L1₂-ordered AgPt<sub>3</sub> was studied in DFT-LDA, where its mean magnitude of the group velocity on the Fermi surface equals 4.426 10⁵ m/s.